## gaseous YEt2(OH), name: diethyl(hydroxo)yttrium
ωB97M-V//ωB97X-D3(BJ) results
contribution of carbon 2p atomic orbitals to the molecular orbital that loses an electron on vertical ionization: 70 %
contribution of yttrium 4d atomic orbitals to the molecular orbital that loses an electron on vertical ionization: 11 %
contribution of hydrogen 1s atomic orbitals to the molecular orbital that loses an electron on vertical ionization: 7 %
contribution of carbon 2s atomic orbitals to the molecular orbital that loses an electron on vertical ionization: 5 %
RMS radius of the orbital vacated by vertical ionization: 2.2 angstrom

## gaseous PdH(hfac), name: (hexafluoroacetylacetonato)hydridopalladium
ωB97M-V//ωB97X-D3(BJ) results
contribution of carbon 2p atomic orbitals to the molecular orbital that loses an electron on vertical ionization: 49 %
contribution of oxygen 2p atomic orbitals to the molecular orbital that loses an electron on vertical ionization: 40 %
contribution of palladium 4d atomic orbitals to the molecular orbital that loses an electron on vertical ionization: 7 %
RMS radius of the orbital vacated by vertical ionization: 1.8 angstrom

## gaseous Y(iPr)Cl2, name: dichloro(isopropyl)yttrium
ωB97M-V//ωB97X-D3(BJ) results
contribution of carbon 2p atomic orbitals to the molecular orbital that loses an electron on vertical ionization: 64 %
contribution of hydrogen 1s atomic orbitals to the molecular orbital that loses an electron on vertical ionization: 13 %
contribution of yttrium 4d atomic orbitals to the molecular orbital that loses an electron on vertical ionization: 11 %
proportion of the orbital vacated on vertical ionisation lying outside the occupied shells of the free atoms: 5 %
RMS radius of the orbital vacated by vertical ionization: 1.6 angstrom